r2SCAN meta-GGA run on orthorhombic CrWTiHf₂N₅ in Imm2, orthorhombic (remark: doubtful) finished: average distance from W to its 6 nearest neighbors = 2.197 angstrom